Compound & Space group & Case & Theory & Remark & Result \\
\hline
LaAuIn & Pnma & - & AM05 & doubtful: it includes the strain energy of another functional's geometry & E$_{f}$ -0.69 eV/atom \\
Y$_{2}$RhAl$_{4}$Ge$_{2}$(100) surface & I4/mmm, #139 & 6.2 Å thick film & GGA-PBEsol & - & density of states within about 0.2 eV of the Fermi energy 0.491 states/eV per atom \\